Simulation summary

MS-B86bl predicts that YTaAs in I4/mmm (+2.25% biaxial strain in the (001) plane) has a density of states within about 0.2 eV of the Fermi level of 0.616 states/eV per atom, an energy relative to the unstrained cell of 15.68 meV/atom and a mean in-plane stress, positive in tension of 5.288 GPa.

rVV10 gives Nb₂OSe₃ in P3m1, No. 156 a density of states within about 0.2 eV of the Fermi level of 1.007 states/eV per atom.

LDA gives Pb2SiGe3 in Cm (at 6 GPa) a density of states within about 0.2 eV of the Fermi level of 0.038 states/eV per atom.

BEEF-vdW predicts that NiHf in P21/m has a density of states within about 0.2 eV of the Fermi level of 0.685 states/eV per atom and a mean Fermi velocity of 2.943 10⁵ m/s.

r²SCAN+D3(BJ)-ATM+SOC predicts that Nb3AsN in Pm-3m has a density of states within about 0.2 eV of the Fermi level of 0.338 states/eV per atom.

LDA gives ZrGeSb in P4/nmm (-1% uniaxial strain along [001]) a density of states within about 0.2 eV of the Fermi level of 0.347 states/eV per atom, an energy relative to the unstrained cell of 1.217 meV/atom and a uniaxial stress, positive in tension of -1.996 GPa.

HSE predicts that LaPd4In2 in I4/mmm has a density of states within about 0.2 eV of the Fermi level of 0.385 states/eV per atom.

GGA-PBEsol gives In₃Ni₂ in P3̄m1, No. 164 (biaxially strained by +2% in the (112̄0) plane) a density of states within about 0.2 eV of the Fermi level of 0.333 states/eV per atom and a mean in-plane stress, positive in tension of 3.483 GPa.

GGA-PBEsol predicts that Zn₄AuTi in P6/mmm, No. 191 has a density of states within about 0.2 eV of the Fermi level of 0.502 states/eV per atom, a shear modulus (Hill average) of 50.39 GPa, a Young's modulus (Hill average) of 133.2 GPa, an elastic constant C11 of 218.9 GPa, an elastic constant C12 of 92.24 GPa and an elastic constant C13 of 71.54 GPa.

LDA predicts that PdRuTi₄ in P4/mmm, No. 123 (biaxially strained by -1% in the (001) plane) (remark: doubtful: the average over energy may be far from the value at the Fermi level itself, and can even change the other way) has a density of states within about 0.2 eV of the Fermi level of 0.723 states/eV per atom.

r²SCAN predicts that RuV₃ in Immm, No. 71 has a density of states within about 0.2 eV of the Fermi level of 0.614 states/eV per atom, a mean Fermi velocity of 4.429 10⁵ m/s, a Drude plasma energy (mean over directions) of 5.638 eV and a resistivity times mean free path, ρλ (mean over directions) of 8.634 10⁻¹⁶ Ω m².

r²SCAN+SOC gives ZnNiRhLa in R3m, No. 160 a density of states within about 0.2 eV of the Fermi level of 0.607 states/eV per atom and a mean Fermi velocity of 4.434 10⁵ m/s.

r²SCAN predicts that InTi₂LuC in P4/mmm, No. 123 (at the lattice parameters of ScTi₂InC) has a density of states within about 0.2 eV of the Fermi level of 0.602 states/eV per atom.

r²SCAN gives ordered W₀.₅Mo₀.₅N in Amm2, No. 38 a density of states within about 0.2 eV of the Fermi level of 0.528 states/eV per atom.

HSE predicts that VNi in Pm3̄m, No. 221 has a density of states within about 0.2 eV of the Fermi level of 0.394 states/eV per atom, a spin polarisation near the Fermi level of 98.73 % and a largest spin moment on one atom of 1.808 μB.

r²SCAN gives AgPtIn₂ in P4/mmm, No. 123 a density of states within about 0.2 eV of the Fermi level of 0.272 states/eV per atom, a shear modulus (Hill average) of 14.00 GPa, a Young's modulus (Hill average) of 40.18 GPa and a Poisson's ratio (Hill average) of 0.435.

vdW-DF-cx predicts that Al₂PtRu in P4/mmm, No. 123 has a density of states within about 0.2 eV of the Fermi level of 0.174 states/eV per atom and a mean Fermi velocity of 7.430 10⁵ m/s.

r²SCAN gives AlZn₃ in Pm3̄m, No. 221 a density of states within about 0.2 eV of the Fermi level of 0.284 states/eV per atom, a mean Fermi velocity of 14.01 10⁵ m/s, a Drude plasma energy (mean over directions) of 11.55 eV and a resistivity times mean free path, ρλ (mean over directions) of 6.143 10⁻¹⁶ Ω m².

HSE gives Co₂YSiP in I4mm, No. 107 a density of states within about 0.2 eV of the Fermi level of 0.289 states/eV per atom, a spin polarisation near the Fermi level of 0.73 % and a largest spin moment on one atom of 0.970 μB.

r²SCAN predicts that VIr3 in P63/mmc (remark: doubtful) has a density of states within about 0.2 eV of the Fermi level of 0.353 states/eV per atom.

GGA-PBEsol predicts that PbSi₃Ge₄ in R3m, No. 160 has a density of states within about 0.2 eV of the Fermi level of 0.158 states/eV per atom, a shear modulus (Hill average) of 31.81 GPa, a Young's modulus (Hill average) of 81.83 GPa, an elastic constant C11 of 109.8 GPa, an elastic constant C12 of 43.16 GPa and an elastic constant C13 of 37.68 GPa.

LDA predicts that Sn3Si4C3 in R3m (+3% biaxial strain in the (0001) plane) (remark: doubtful) has a density of states within about 0.2 eV of the Fermi level of 0.154 states/eV per atom.

r²SCAN gives Mg2Sc2Cu3Zn in P-4m2 a density of states within about 0.2 eV of the Fermi level of 0.584 states/eV per atom.

LDA predicts that TiCu₂Na₂Te₄ in C2/m, No. 12 has a density of states within about 0.2 eV of the Fermi level of 0.346 states/eV per atom.

HISS predicts that CdIr2Sn2 in P-3m1 (+3% biaxial strain in the (0001) plane) has a density of states within about 0.2 eV of the Fermi level of 0.340 states/eV per atom, an energy relative to the unstrained cell of 26.10 meV/atom and a mean in-plane stress, positive in tension of 6.897 GPa.

GFN1-xTB (tight binding) predicts that PbSi₇ in Cmm2, No. 35 has a density of states within about 0.2 eV of the Fermi level of 0.242 states/eV per atom.

r²SCAN predicts that InMgSrBa in F4̄3m, No. 216 has a density of states within about 0.2 eV of the Fermi level of 0.775 states/eV per atom, a mean Fermi velocity of 4.100 10⁵ m/s, a Drude plasma energy (mean over directions) of 3.800 eV and a resistivity times mean free path, ρλ (mean over directions) of 17.29 10⁻¹⁶ Ω m².

r²SCAN predicts that ordered Ga₀.₇₅Al₀.₂₅ in Pm3̄m, No. 221 has a density of states within about 0.2 eV of the Fermi level of 0.404 states/eV per atom, a Drude plasma energy (mean over directions) of 12.34 eV and a resistivity times mean free path, ρλ (mean over directions) of 5.446 10⁻¹⁶ Ω m².

GGA-PBEsol predicts that In₂CoAgAu₂ in C2, No. 5 (remark: not the ground state; doubtful) has a density of states within about 0.2 eV of the Fermi level of 0.753 states/eV per atom, a spin polarisation near the Fermi level of -42.54 % and a largest spin moment on one atom of 0.902 μB.

r²SCAN+rVV10 predicts that Al₅CoY in P4/mmm, No. 123 (uniaxial strain ∥ [100]: +2%) has a density of states within about 0.2 eV of the Fermi level of 0.259 states/eV per atom, an energy relative to the unstrained cell of 4.069 meV/atom and a uniaxial stress, positive in tension of 3.908 GPa.

r²SCAN predicts that CoNiCu8 in P2/m has a density of states within about 0.2 eV of the Fermi level of 0.407 states/eV per atom, a spin polarisation near the Fermi level of -28.93 % and a largest spin moment on one atom of 2.016 μB.

LDA predicts that Cu₃Nb in P4/mmm, No. 123 has a density of states within about 0.2 eV of the Fermi level of 0.493 states/eV per atom and a mean Fermi velocity of 5.594 10⁵ m/s.